Computed values

crystal  space group  method  shortest Se–neighbor distance in the first coordination shell [Å]  longest Se–neighbour distance in the first coordination sphere [Å]
CdHg5Se2Te4  Cm  DFT (r2SCAN)  2.669  2.734
Sn2TaSe4Te2  C2/m  rVV10  2.645  2.864